Simulation summary

| Compound | Theory | Remark | Atomic adsorption energy with respect to the isolated atom (negative means binding) [eV] |
|---|---|---|---|
| individual Pt adatom on Cu(111) at +3% (tensile) in-plane biaxial strain | r2SCAN+rVV10 | this method missed its lab check on metal adatoms | -4.777 |